PBE0-D3(BJ) on r²SCAN+rVV10 geometries predicts that one Ar atom in non-crystalline AlN (remark: not checked against measurements; a learned potential made the glass; in some cells a lower path may be missing, or one of the path's saddles is unconfirmed, so the barrier may be too low) has a barrier to permeation (highest point of the easiest path through the glass, relative to the free gas, median over 5 cells) of 7.03 eV. PBE0-D3(BJ) on r²SCAN+rVV10 geometries gives one H2O molecule in a-SiO2 (normal density, bond-switching model) (diffusion bottleneck of a single cell, in an Si8O8 ring, centered 2.4 Å from the closest atom of the guest-free glass, closest contact d(H–O) = 1.85 Å) (remark: not checked against measurements; the glass is a bond-switching model) a barrier to permeation (highest point of the easiest path through the glass, relative to the free gas) of 0.11 eV and a barrier to diffusion (highest point of the easiest path through the glass, relative to the lowest site) of 0.59 eV. rev-vdW-DF2 on r²SCAN+rVV10 geometries predicts that one He atom in hydrogenated amorphous silicon carbonitride (SiCN:H) with 21% H (modelled as Si46N32C26H28) (at one cell's bottleneck, in a ring of 8 Si, 4 C and 4 N atoms, centred 1.65 Å from the nearest atom of the undisturbed glass, closest contact He to H 1.86 Å) (remark: not checked against measurements; the glass is a bond-switching model) has a barrier to permeation (highest point of the easiest path through the glass, relative to the free gas) of 0.54 eV and a barrier to diffusion (highest point of the easiest path through the glass, relative to the lowest site) of 0.60 eV. rev-vdW-DF2 on r²SCAN+rVV10 geometries gives one He atom in non-crystalline SiOCN with 11 atom % H (represented by Si40O40N18C10H14) (in the ring of 9 Si, 1 C, 3 N and 5 O atoms forming one cell's bottleneck, centered 2.14 Å from the closest atom of the undeformed glass, with a closest contact of 2.19 Å between He and H) (remark: not checked against measurements; the glass is a bond-switching model) a barrier to permeation (highest point of the easiest path through the glass, relative to the free gas) of 0.33 eV and a barrier to diffusion (highest point of the easiest path through the glass, relative to the lowest site) of 0.39 eV. r²SCAN on r²SCAN+rVV10 geometries predicts that one Kr atom in FSG (SiOF) with 7 at.% F (modeled as Si36F8O68) (diffusion bottleneck of a single cell, in an Si8O8 ring, centered 2.41 Å from the closest atom of the guest-free glass, closest contact d(Kr–O) = 2.83 Å) (remark: not checked against measurements; the glass is a bond-switching model) has a barrier to permeation (highest point of the easiest path through the glass, relative to the free gas) of 0.99 eV and a barrier to diffusion (highest point of the easiest path through the glass, relative to the lowest site) of 1.08 eV. rev-vdW-DF2 on r²SCAN+rVV10 geometries predicts that one H2 molecule in porous organosilica glass (SiCOH) with Me/Si = 2/3 (simulation cell: Si27C18O45H54) (remark: not checked against measurements; the glass is a bond-switching model; in some cells a lower path may be missing, or the gas only turns or shifts at the saddle, or the top is approximate, as no saddle converged, or one of the path's saddles is unconfirmed, so the barrier may be too low) has a barrier to permeation (highest point of the easiest path through the glass, relative to the free gas, median over 5 cells) of -0.06 eV and a barrier to diffusion (highest point of the easiest path through the glass, relative to the lowest site, median over 5 cells) of 0.04 eV. rev-vdW-DF2 on r²SCAN+rVV10 geometries predicts that one Xe atom in OSG (SiCOH) with one methyl group per Si atom (modeled as Si22C22O33H66) (at the limiting aperture of a single model cell, centered 1.53 Å from the closest atom of the undeformed glass, with a nearest contact of 2.87 Å from diffusant Xe to network H) (remark: not checked against measurements; the glass is a bond-switching model; what the saddle joins is unconfirmed; one of the path's saddles is unconfirmed, so the barrier may be too low; a lower path may be missing; the top is approximate, as no saddle converged) has a barrier to permeation (highest point of the easiest path through the glass, relative to the free gas) of 0.49 eV and a barrier to diffusion (highest point of the easiest path through the glass, relative to the lowest site) of 0.56 eV. r²SCAN+rVV10 gives one HF molecule in amorphous Si36N22C28H54 (SiCN:H, [H] = 39 at.%) (bottleneck of one cell, d(center–nearest atom) = 1.91 Å in the unperturbed host, guest–host d_min = 1.88 Å for H···H) (remark: not checked against measurements; the glass is a bond-switching model; for the intact gas, which may also react with the glass) a barrier to permeation (highest point of the easiest path through the glass, relative to the free gas) of -0.19 eV, a barrier to diffusion (highest point of the easiest path through the glass, relative to the lowest site) of 0.61 eV and a zero-point correction to the barrier to permeation of 0.03 eV. PBE0-D3(BJ) on r²SCAN+rVV10 geometries gives one Xe atom in Si28B6P4O75 glass (a borophosphosilicate with Si, B and P in the atomic proportions 14:3:2) (diffusion bottleneck of a single cell, in an Si5B2O7 ring, centered 2.01 Å from the closest atom of the guest-free glass, closest contact d(Xe–O) = 2.71 Å) (remark: not checked against measurements; the glass is a bond-switching model; bonds of the glass change; counted from a lower form of the glass) a barrier to permeation (highest point of the easiest path through the glass, relative to the free gas) of 3.35 eV and a barrier to diffusion (highest point of the easiest path through the glass, relative to the lowest site) of 3.48 eV. r²SCAN on r²SCAN+rVV10 geometries gives one CH4 molecule in Si44N62H26 model of a-SiN:H with 20% hydrogen content (remark: not checked against measurements; the glass is a bond-switching model) a barrier to permeation (highest point of the easiest path through the glass, relative to the free gas, median over 5 cells) of 4.12 eV and a barrier to diffusion (highest point of the easiest path through the glass, relative to the lowest site, median over 5 cells) of 3.40 eV. PBE0-D3(BJ) on r²SCAN+rVV10 geometries predicts that one Kr atom in amorphous Si-O-C network in which 9% of the atoms are C and none are H (model stoichiometry Si42C10O64) (diffusion bottleneck of a single cell, in an Si6C1O5 ring, centered 1.8 Å from the closest atom of the guest-free glass, closest contact d(Kr–O) = 2.51 Å) (remark: not checked against measurements; the glass is a bond-switching model) has a barrier to permeation (highest point of the easiest path through the glass, relative to the free gas) of 4.07 eV and a barrier to diffusion (highest point of the easiest path through the glass, relative to the lowest site) of 4.43 eV. r²SCAN on r²SCAN+rVV10 geometries predicts that one HF molecule in amorphous SiO2 network averaging 1/6 OH group per Si atom (model stoichiometry Si36O75H6) (diffusion bottleneck of a single cell, in an Si9O9 ring, centered 2.17 Å from the closest atom of the guest-free glass, closest contact d(H–O) = 1.73 Å) (remark: not checked against measurements; the glass is a bond-switching model) has a barrier to permeation (highest point of the easiest path through the glass, relative to the free gas) of -0.01 eV and a barrier to diffusion (highest point of the easiest path through the glass, relative to the lowest site) of 0.58 eV. r²SCAN+rVV10 predicts that one HCl molecule in a-Si:H with 10 at.% H (H12Si108 model) (remark: not checked against measurements; a learned potential made the glass; for the intact gas, which may also react with the glass; may be too low, as a cell with no path isn't counted) has a barrier to permeation (highest point of the easiest path through the glass, relative to the free gas, median over 2 cells) of 2.39 eV, a barrier to permeation with zero-point energy (highest point of the easiest path through the glass, relative to the free gas, median over 2 cells) of 2.45 eV, a barrier to diffusion (highest point of the easiest path through the glass, relative to the lowest site, median over 2 cells) of 2.21 eV and a barrier to diffusion with zero-point energy (highest point of the easiest path through the glass, relative to the lowest site, median over 2 cells) of 2.25 eV. r²SCAN+rVV10 predicts that one HCl molecule in a-C:H (36 at.% H, C96H54) (bottleneck of one supercell, 25-atom C ring, centered 1.47 Å from the nearest atom of the pristine host, shortest guest–host distance 1.94 Å for H···H) (remark: not checked against measurements; the glass is a bond-switching model; for the intact gas, which may also react with the glass) has a barrier to permeation (highest point of the easiest path through the glass, relative to the free gas) of 2.20 eV, a barrier to diffusion (highest point of the easiest path through the glass, relative to the lowest site) of 2.05 eV and a zero-point correction to the barrier to permeation of 0.08 eV. r²SCAN on r²SCAN+rVV10 geometries predicts that one CO2 molecule in phosphosilicate glass (PSG) with P:Si = 1:8 (Si32P4O74 model) (at the limiting aperture of a single model cell, centered 2.02 Å from the closest atom of the undeformed glass, with a nearest contact of 2.46 Å from diffusant C to network O) (remark: not checked against measurements; the glass is a bond-switching model; bonds of the glass change; what the saddle joins is unconfirmed; the barrier is only a lower bound for its path) has a barrier to permeation (highest point of the easiest path through the glass, relative to the free gas) of 1.30 eV and a barrier to diffusion (highest point of the easiest path through the glass, relative to the lowest site) of 1.51 eV. rev-vdW-DF2 on r²SCAN+rVV10 geometries gives one Ar atom in non-crystalline ZrO2 (diffusion bottleneck of a single cell, in an Zr5O5 ring, centered 1.74 Å from the closest atom of the guest-free glass, closest contact d(Ar–O) = 2.36 Å) (remark: not checked against measurements; a learned potential made the glass; bonds of the glass change; a lower path may be missing) a barrier to permeation (highest point of the easiest path through the glass, relative to the free gas) of 5.85 eV and a barrier to diffusion (highest point of the easiest path through the glass, relative to the lowest site) of 4.50 eV. r²SCAN on r²SCAN+rVV10 geometries predicts that one Kr atom in amorphous SiBCN with 8% H (modelled as Si28B24N54C8H10) (at one cell's bottleneck, in a ring of 8 Si, 3 B and 11 N atoms, centred 1.94 Å from the nearest atom of the undisturbed glass, closest contact Kr to H 2.37 Å) (remark: not checked against measurements; the glass is a bond-switching model) has a barrier to permeation (highest point of the easiest path through the glass, relative to the free gas) of 2.51 eV. r²SCAN on r²SCAN+rVV10 geometries predicts that one He atom in non-crystalline Si3N4 (diffusion bottleneck of a single cell, in an Si4N4 ring, centered 1.75 Å from the closest atom of the guest-free glass, closest contact d(He–N) = 1.98 Å) (remark: not checked against measurements; a learned potential made the glass) has a barrier to permeation (highest point of the easiest path through the glass, relative to the free gas) of 2.24 eV and a barrier to diffusion (highest point of the easiest path through the glass, relative to the lowest site) of 2.10 eV. r²SCAN on r²SCAN+rVV10 geometries gives one Ne atom in amorphous TiO2 (at one cell's bottleneck, in a ring of 5 Ti and 5 O atoms, centred 1.64 Å from the nearest atom of the undisturbed glass, closest contact Ne to O 2.23 Å) (remark: not checked against measurements; a learned potential made the glass) a barrier to permeation (highest point of the easiest path through the glass, relative to the free gas) of 1.70 eV and a barrier to diffusion (highest point of the easiest path through the glass, relative to the lowest site) of 1.61 eV. r²SCAN+rVV10 predicts that one Ar atom in non-crystalline Al2SiO5 (diffusion bottleneck of a single cell, in an Al4Si2O6 ring, centered 1.96 Å from the closest atom of the guest-free glass, closest contact d(Ar–O) = 2.55 Å) (remark: not checked against measurements; a learned potential made the glass; bonds of the glass change) has a barrier to permeation (highest point of the easiest path through the glass, relative to the free gas) of 2.71 eV, a barrier to diffusion (highest point of the easiest path through the glass, relative to the lowest site) of 2.44 eV and a zero-point correction to the barrier to permeation of 0.03 eV. r²SCAN on r²SCAN+rVV10 geometries predicts that one HCl molecule in hydrogenated amorphous silicon carbide (a-SiC:H, 42 at.% H, Si40C44H60 cell) (remark: not checked against measurements; the glass is a bond-switching model; for the intact gas, which may also react with the glass; in some cells a lower path may be missing, or the gas reacts beyond the saddle) has a barrier to permeation (highest point of the easiest path through the glass, relative to the free gas, median over 5 cells) of 2.44 eV and a barrier to diffusion (highest point of the easiest path through the glass, relative to the lowest site, median over 5 cells) of 2.16 eV.